Compound  Symmetry  System  Theory  Remark  Result
Nb₄Ta₂AsP₅  No. 44  Zr on the Nb site (site 4 of 4), Zr doping level: 12.5%  TPSS  doubtful  net magnetic moment of the simulation cell (spin only) 0.000 μB; largest single-site spin moment (m_max) 0.000 μB
YBi2O4Cl  P4/mmm  Cd substituting for Bi, 25% Cd  TASK  doubtful  net magnetic moment of the simulation cell (spin only) 1 μB
Al₂PSb  No. 160  neutral Al vacancy (next to 1 P and 3 Sb), 28-atom supercell  HSE06  doubtful  net magnetic moment of the simulation cell (spin only) 1 μB
Al₃Ga₃PAs₅  No. 156  Sn on the As site (site 5 of 5), Sn doping level: 20%  WC  doubtful  net magnetic moment of the simulation cell (spin only) 0.265 μB; largest single-site spin moment (m_max) 0.080 μB
Zn₃Cd₂Te₅  No. 119  I on the Te site (site 2 of 3), I doping level: 20%  LDA  doubtful  net magnetic moment of the simulation cell (spin only) 0.000 μB; largest single-site spin moment (m_max) 0.000 μB
Ca6PBiCl6  P4/mmm  neutral P-on-Cl antisite (site 3 of 3), 28-atom cell  PBE+D3(BJ)  doubtful: the moment doesn't fit the electron count, so bands are partly filled on this k-mesh  net magnetic moment of the simulation cell (spin only) 1.511 μB; largest single-site spin moment (m_max) 1.305 μB
Ga4TeSe3  P3m1  Si substituting for Ga (site 4 of 4), 25% Si  PBE+D3(BJ)  doubtful  net magnetic moment of the simulation cell (spin only) 0.108 μB; largest single-site spin moment (m_max) 0.021 μB
MoNiP₂  No. 194  Mn on the Mo site, 1 out of 8  PBE  doubtful  net magnetic moment of the simulation cell (spin only) 1.832 μB